Simulation summary

Formula & Case & Method & Remark & Theoretical host bandgap before doping [eV] \\
\hline
3C-SiC crystal (F-43m) with 1.5×10²¹ arsenic atoms per cubic centimeter incorporated on 3.12% of its silicon sites & periodic charge-neutral doping, pristine r2SCAN lattice constants, SOC not included & TASK on r2SCAN geometries & not checked against measurements & 1.990 \\